compound, case, functional, remark, result
the reaction Hf(NH2)CpCl* → Hf(NH2)(Cp)* + Cl* on Hf/N-terminated HfN(100), -, r2SCAN+rVV10//rev-vdW-DF2, the same calculation in rev-vdW-DF2 missed its lab check, activation barrier relative to the adsorbed reactant 0.42 eV
the reaction Al(CH2CHCH2)(C2H5)2* → Al(C2H5)2* + CH2CHCH2* on Al-terminated Ni2Al3(10-11), -, optB88-vdW//rev-vdW-DF2, the same calculation in rev-vdW-DF2 missed its lab check, activation barrier relative to the adsorbed reactant 0.03 eV; TS energy vs. gas-phase reactant -2.37 eV
reaction Ir(MeCp)(chd)* → Ir(cyclo[C(CH2)CHCHCHCH])(chd)* + H* on Ir(211) precovered with 7.7 NH per nm², "1.82 nm² cell, chd: 1,3-cyclohexadiene", rev-vdW-DF2, "this method missed its lab check on clean surfaces' barriers; an adsorbate's ring lies on the surface, and has nearly left its metal", activation barrier relative to the adsorbed reactant 0.98 eV
reaction Ru(chd)(CO)3* → Ru(CO)3* + chd* on Ru(10-15) precovered with 11.8 H per nm², "1.69 nm² cell, chd: 1,3-cyclohexadiene", rev-vdW-DF2, this method missed its lab check on clean surfaces' barriers; an adsorbed state may be short-lived; DFT didn't follow the whole path, activation barrier relative to the adsorbed reactant 1.26 eV
the reaction SiH2I2* → SiH2I* + I* on Co/Si-terminated CoSi(100) precovered with 2.6 acac per nm², "1.56 nm² cell, acac: acetylacetonate", rev-vdW-DF2, this method missed its lab check on clean surfaces' barriers; it may split as it lands, activation barrier relative to the adsorbed reactant 0.25 eV
the reaction SiCl4* → SiCl3* + Cl* on Si-terminated Mo3Si(110) precovered with 8.9 O per nm², 1.35 nm² cell, r2SCAN+rVV10//rev-vdW-DF2, "the same calculation in rev-vdW-DF2 missed its lab check on clean surfaces' barriers; the layer has a lower arrangement that the search missed; the layer rearranges into a higher form than its reference, and a lower one may exist", activation barrier relative to the adsorbed reactant 1.31 eV; TS energy vs. gas-phase reactant 0.80 eV
ligand dissociation step Mo(cyclo[CCHCHCHCHCH])(ad) → cyclo[CCHCHCHCHCH](ad) + Mo(ad) on the Si-terminated (110) facet of Mo5Si3, -, r2SCAN+rVV10//rev-vdW-DF2, the same calculation in rev-vdW-DF2 missed its lab check; DFT didn't follow the whole path; the saddle is mainly another motion than the bond's breaking, activation barrier relative to the adsorbed reactant 2.52 eV
F–P bond scission of PF* to F* + P* over Pt(111), -, RPBE//rev-vdW-DF2, -, activation barrier relative to the adsorbed reactant 1.41 eV
reaction Si2H6* → 2 SiH3* on Si-terminated PtSi(011) (axes b < a < c) precovered with 15.8 Si per nm², cell cross-section 1.58 nm^2, RPBE//rev-vdW-DF2, "the search may have missed a lower arrangement of the layer; the reactant is unbound in this method, so this means little", activation barrier relative to the adsorbed reactant 1.14 eV
RuH2(PF3)4* → RuH2(PF3)3* + PF3* on Al-terminated RuAl(100) with 1.9 CH3CH(CH2)CH3 nm⁻² preadsorbed, cell cross-section 1.61 nm^2, rev-vdW-DF2, this method missed its lab check on clean surfaces' barriers; an adsorbed state may be short-lived; further bonds break past the saddle, activation barrier relative to the adsorbed reactant 0.58 eV
"surface reaction AlH(CH3)2* → Al(CH3)2* + H* over η2-CuAl(001) (Al/Cu termination, b < c < a setting)", -, RPBE//rev-vdW-DF2, -, activation barrier relative to the adsorbed reactant 0.75 eV; TS energy vs. gas-phase reactant -0.28 eV
the reaction Si2Cl6* → SiCl2SiCl3* + Cl* on Si-terminated C54-TiSi2(111) precovered with 1.7 C6H6 per nm², 1.82 nm² cell, rev-vdW-DF2, this method missed its lab check on clean surfaces' barriers, activation barrier relative to the adsorbed reactant 0.32 eV; TS energy vs. gas-phase reactant -0.40 eV